First-principles data

## IrSbS (No. 29)
r2SCAN results
S quadrupolar coupling magnitude: 3.92 MHz
highest-frequency S NQR line: 2.02 MHz

## HfPdAu4 (C2/m)
r2SCAN results
Pd quadrupolar coupling magnitude: 242 MHz
highest-frequency Pd NQR line: 72.4 MHz

## LiCrBO₃ (No. 2)
r2SCAN+U results
Cr quadrupolar coupling magnitude: 30.0 MHz
highest-frequency Cr NQR line: 15.2 MHz
electric field gradient (EFG) Vzz at boron nuclei: 2.85 ×10²¹ V/m²
B quadrupolar asymmetry parameter ηQ: 0.14
B quadrupolar coupling magnitude: 2.80 MHz
highest-frequency B NQR line: 1.40 MHz

## Ca2MgPt2 (C2/c)
r2SCAN results
Mg quadrupolar coupling magnitude: 12.8 MHz
highest-frequency Mg NQR line: 3.76 MHz

## NaLaP₂O₇ (No. 62)
r2SCAN results
La quadrupolar coupling magnitude: 48.2 MHz
highest-frequency La NQR line: 10.3 MHz

## MnScAlS4 (Imma)
r2SCAN results
Sc quadrupolar coupling magnitude: 7.64 MHz
highest-frequency Sc NQR line: 1.60 MHz
electric field gradient (EFG) Vzz at aluminum nuclei: -0.61 ×10²¹ V/m²
Al quadrupolar asymmetry parameter ηQ: 0.70
Al quadrupolar coupling magnitude: 2.17 MHz
highest-frequency Al NQR line: 0.603 MHz

## C₁₀H₄Cl₅NO₂S (No. 2)
r2SCAN+rVV10 results
S quadrupolar coupling magnitude: 33.0 MHz
highest-frequency S NQR line: 18.7 MHz

## C3H10ClNO3 (P212121)
r2SCAN+rVV10 results
Cl quadrupolar coupling magnitude: 3.09 MHz
highest-frequency Cl NQR line: 1.71 MHz

## SrMgNiZn₂ (No. 44)
r2SCAN results
Mg quadrupolar coupling magnitude: 2.83 MHz
highest-frequency Mg NQR line: 0.770 MHz
electric field gradient (EFG) Vzz at nickel nuclei: 0.76 ×10²¹ V/m²
Ni quadrupolar asymmetry parameter ηQ: 0.09
Ni quadrupolar coupling magnitude: 2.99 MHz
highest-frequency Ni NQR line: 1.50 MHz

## PtCuZn₂ (No. 59)
r2SCAN results
Zn quadrupolar coupling magnitude: 5.71 MHz
highest-frequency Zn NQR line: 1.65 MHz

## BiSb (No. 160)
r2SCAN+rVV10 results
Sb quadrupolar coupling magnitude: 77.6 MHz
highest-frequency Sb NQR line: 23.3 MHz

## Ti3V3Pd2 (R32)
r2SCAN results
V quadrupolar coupling magnitude: 5.48 MHz
highest-frequency V NQR line: 1.17 MHz
electric field gradient (EFG) Vzz at palladium nuclei: 0.76 ×10²¹ V/m²
Pd quadrupolar asymmetry parameter ηQ: 0.00
Pd quadrupolar coupling magnitude: 12.2 MHz
highest-frequency Pd NQR line: 3.65 MHz

## LaMnInSe₃ (No. 62)
r2SCAN+rVV10 results
Mn quadrupolar coupling magnitude: 29.4 MHz
highest-frequency Mn NQR line: 8.31 MHz
electric field gradient (EFG) Vzz at indium nuclei: -3.56 ×10²¹ V/m²
In quadrupolar asymmetry parameter ηQ: 0.11
In quadrupolar coupling magnitude: 66.4 MHz
highest-frequency In NQR line: 11.1 MHz

## Sr₃N (No. 193)
r2SCAN+rVV10 results
N quadrupolar coupling magnitude: 1.20 MHz
highest-frequency N NQR line: 0.900 MHz

## KZn₂(BO₃)Br₂ (No. 155)
r2SCAN results
Br quadrupolar coupling magnitude: 151 MHz
highest-frequency Br NQR line: 75.3 MHz

## HfTi₃Nb (No. 2)
r2SCAN results
Nb quadrupolar coupling magnitude: 31.5 MHz
highest-frequency Nb NQR line: 5.10 MHz